Crystal & Space group & Case & Theory & Remark & Result \\
\hline
gas-phase reaction AlH3(NCMe) → AlH3 + MeCN & - & NCMe: acetonitrile & a collision-limit estimate on r²SCAN-D4//PBE0-D3(BJ) & not checked against measurements & log10 of the upper-bound first-order rate constant (s⁻¹) in the high-pressure limit at 200 °C 6.1; log10 of the upper-bound first-order rate constant (s⁻¹) in the high-pressure limit at 300 °C 7.9; log10 of the upper-bound first-order rate constant (s⁻¹) in the high-pressure limit at 400 °C 9.2 \\
CH3C(O)NC adsorbed on Cu(111) & - & - & rev-vdW-DF2 & - & q$_{ads}$ (Bader) -0.64 e; adsorption-induced work function change at a coverage of one adsorbate per 0.9 nm² -0.67 eV; largest harmonic frequency of the adsorbed species 3066 cm-1 \\
wurtzite GaN & P63mc & N on Ga's site, charge +2, Cs symmetry & HSE06 at r²SCAN's lattice & - & shortest N–N bond length at the defect 1.284 angstrom \\
gaseous tris(cyclopentadienyl)yttrium (YCp3) & - & C atom (bonded to H, 2 C and Y; one of 15 alike), isolated molecule & PBEsol ΔSCF on r²SCAN+rVV10 geometries & its lab check passed, but lacked some of these elements & C 1s binding energy (referenced to the vacuum level, calibrated to one measured line) 289.74 eV; C 1s XPS peak shift in binding energy, referenced to C with 4 bonded H neighbours in CH$_4$ vapour -1.10 eV \\